Computed values

Al(CH3CH(CH2)CH3)(EtCp) adsorbed on Al-terminated NiAl(100) was studied in rev-vdW-DF2 (remark: an adsorbate's ring lies on the surface, and has nearly left its metal; some starts fell apart, so it may be short-lived), where its shortest Al-Al bond length at the adsorbate/surface interface equals 2.70 angstrom, its shortest C-Al distance (adsorbate C, surface Al) equals 2.02 angstrom, its length of the longest Al-C bond within the adsorbed species equals 2.03 angstrom and its longest C–C bond in the adsorbed species equals 1.57 angstrom.